Relaxed structures from a DFT study of Mo(PhEt)2 adsorbed on Mo(110) precovered with 4.6 H per nm²

They can include metastable forms and reference structures, such as a clean host or a free molecule. Learned potentials proposed many of the starting structures, and made any amorphous part.

A slab (C16H28Mo101), relaxed in rev-vdW-DF2 with the first 50 atoms held:
145
Lattice="13.6343 0 0 -4.5448 12.8545 0 0 0 27.5" pbc="T T F"
Mo 0 0 6
Mo 2.727 0 6
Mo 5.454 0 6
Mo 8.181 0 6
Mo 10.907 0 6
Mo -0.909 2.571 6
Mo 1.818 2.571 6
Mo 4.545 2.571 6
Mo 7.272 2.571 6
Mo 9.998 2.571 6
Mo -1.818 5.142 6
Mo 0.909 5.142 6
Mo 3.636 5.142 6
Mo 6.363 5.142 6
Mo 9.089 5.142 6
Mo -2.727 7.713 6
Mo 0 7.713 6
Mo 2.727 7.713 6
Mo 5.454 7.713 6
Mo 8.181 7.713 6
Mo -3.636 10.284 6
Mo -0.909 10.284 6
Mo 1.818 10.284 6
Mo 4.545 10.284 6
Mo 7.272 10.284 6
Mo 0.909 1.286 8.226
Mo 3.636 1.286 8.226
Mo 6.363 1.286 8.226
Mo 9.089 1.286 8.226
Mo 11.816 1.286 8.226
Mo 0 3.856 8.226
Mo 2.727 3.856 8.226
Mo 5.454 3.856 8.226
Mo 8.181 3.856 8.226
Mo 10.907 3.856 8.226
Mo -0.909 6.427 8.226
Mo 1.818 6.427 8.226
Mo 4.545 6.427 8.226
Mo 7.272 6.427 8.226
Mo 9.999 6.427 8.226
Mo -1.818 8.998 8.226
Mo 0.909 8.998 8.226
Mo 3.636 8.998 8.226
Mo 6.363 8.998 8.226
Mo 9.089 8.998 8.226
Mo -2.727 11.569 8.226
Mo 0 11.569 8.226
Mo 2.727 11.569 8.226
Mo 5.454 11.569 8.226
Mo 8.181 11.569 8.226
Mo 5.454 0.001 10.44
Mo 10.916 0.002 10.448
Mo -0.903 2.562 10.433
Mo 7.271 2.569 10.439
Mo 9.088 5.147 10.449
Mo -2.725 7.711 10.443
Mo 2.738 7.711 10.437
Mo -0.915 10.281 10.45
Mo 4.546 10.278 10.447
Mo 0.005 -0.001 10.462
Mo 8.182 -0.001 10.467
Mo 1.809 2.571 10.461
Mo 4.537 2.579 10.459
Mo 9.993 2.564 10.461
Mo -1.808 5.134 10.457
Mo 0.918 5.137 10.461
Mo 6.365 5.141 10.455
Mo 3.624 5.153 10.467
Mo 0.015 7.704 10.463
Mo 5.454 7.711 10.459
Mo 8.181 7.708 10.457
Mo -3.631 10.285 10.459
Mo 1.822 10.291 10.46
Mo 7.264 10.287 10.459
Mo -1.813 12.848 10.453
Mo 0.907 1.257 12.584
Mo 3.624 1.274 12.57
Mo 6.359 1.288 12.642
Mo 9.096 1.292 12.624
Mo 11.82 1.252 12.605
Mo 10.916 3.826 12.552
Mo 0.026 3.857 12.646
Mo 5.46 3.871 12.568
Mo 8.166 3.852 12.646
Mo 4.553 6.433 12.59
Mo 7.298 6.429 12.635
Mo 10.035 6.393 12.616
Mo -0.949 6.466 12.605
Mo -1.775 8.973 12.616
Mo 0.95 8.992 12.562
Mo 3.668 9.005 12.6
Mo 6.364 9.01 12.603
Mo 9.11 8.983 12.632
Mo -2.716 11.555 12.646
Mo 0.001 11.573 12.646
Mo 2.724 11.562 12.622
Mo 8.171 11.566 12.606
Mo 2.774 3.804 12.704
Mo 1.802 6.42 12.691
Mo 5.471 11.559 12.674
H 7.629 8.098 13.739
H 4.02 10.657 13.748
H 9.454 10.668 13.733
H 10.381 0.375 13.754
H 7.807 2.19 13.761
H 8.566 5.502 13.75
H -1.42 10.651 13.753
H 1.443 12.479 13.754
C 0.288 5.613 14.515
C 1.278 3.323 14.807
H -0.602 6.25 14.775
H 4.563 6.49 14.772
C 0.082 4.172 14.862
H 1.177 2.256 15.048
H -0.921 3.746 14.992
C 1.581 6.215 14.986
C 2.595 3.934 15.066
C 2.737 5.372 15.245
H 1.599 7.259 15.31
H 3.405 3.275 15.381
H 5.393 4.287 15.615
C 4.045 6.003 15.651
C 5.057 5.075 16.31
H 3.818 6.867 16.299
H 12.54 1.86 16.361
H 5.952 5.642 16.602
Mo 1.135 4.726 16.688
H 10.908 1.561 16.985
H 11.305 3.976 17.152
H 4.633 4.596 17.205
C 11.914 1.902 17.266
C 11.851 3.314 17.847
H 12.319 1.177 17.986
H -1.278 5.988 18.003
C -0.458 3.967 18.169
C -0.38 5.399 18.196
H 0.714 2.133 18.257
C 0.731 3.22 18.341
C 0.854 6.061 18.511
C 1.985 3.888 18.565
H 0.886 7.15 18.558
H 2.895 3.297 18.674
C 2.021 5.304 18.739
H 11.249 3.302 18.775
H 2.969 5.808 18.937
